According to MACE-MPA-0 (machine-learned potential), tetragonal Mg4CsAs3 in #123 has a volume of 27.7 Å³/atom.
At the r2SCAN meta-GGA level, trigonal ScCa2S3 in #164 shows a lowest optical phonon at the zone centre (negative if imaginary) of 137.2 cm⁻¹.
At the PET-OMat-S (machine-learned potential) level, Ta4MnCo in I422 shows a shear modulus (Hill average) of 54.21 GPa, a Young's modulus (Hill average) of 149.6 GPa, an elastic constant C11 of 284.8 GPa, an elastic constant C12 of 187.0 GPa, an elastic constant C13 of 170.7 GPa and an elastic constant C33 of 246.2 GPa.
At the r2SCAN meta-GGA level, tetragonal BiRh2Ti2As in #115 (remark: doubtful) shows a static dielectric constant of 27.7.
At the DFT (PBEsol) level, cubic CoNb3 in #225 shows a density of states within about 0.2 eV of the Fermi level of 0.850 states/eV per atom, a mean Fermi velocity of 3.051 10⁵ m/s, a shear modulus (Hill average) of 82.27 GPa, a Young's modulus (Hill average) of 217.2 GPa, an elastic constant C11 of 337.9 GPa and an elastic constant C12 of 132.7 GPa.
According to TPSS, CaF2-type platinum dialuminide (uniaxially strained by -2.4% along [111]) has a density of states within about 0.2 eV of the Fermi level of 0.390 states/eV per atom, a mean Fermi velocity of 9.952 10⁵ m/s, an energy relative to the unstrained cell of 3.490 meV/atom and a uniaxial stress, positive in tension of -2.581 GPa.
At the DFT (PBEsol) level, rhombohedral BiAgLi2Br6 in #146 ((0001) plane strained biaxially by +1%) shows a volume of 26.7 Å³/atom.
At the r2SCAN meta-GGA level, Ba4SrTe5 in R-3m (+3.6% uniaxial strain along [0001], other dimensions held) shows a lowest optical phonon at the zone centre (negative if imaginary) of 32.23 cm⁻¹.
According to DFT-LDA, orthorhombic HfTiZrN3 in #44 (remark: doubtful: it includes the strain energy of another functional's geometry) has a formation energy of -2.15 eV/atom.
According to DFT-LDA, tetragonal W2SrBaO8 in #82 (remark: doubtful) has a hole mass (harmonic mean over directions) of 2.381 m_e.
According to HSE06 hybrid DFT, cubic AlCuIrHf in #216 has a calculated band gap of 0.00 eV.
At the HSE06 hybrid DFT level, tetragonal AlSc2N3 in #139 (uniaxially strained by +0.75% along [001]) (remark: without LO-TO splitting) shows a highest zone-center phonon of 737 cm-1.